DFT results

formula, symmetry, method, direct-transition absorption onset at α = 10 × 10⁴ cm⁻¹ [eV], direct optical absorption coefficient α at λ = 589 nm [per μm], ideal solar conversion efficiency of a 0.5 micron thick PV cell without phonon-assisted absorption [%]
Ra2CrUO6, Fm-3m, r2SCAN+U shifted to the HSE06 gap, 4.57, 0.00, 0.0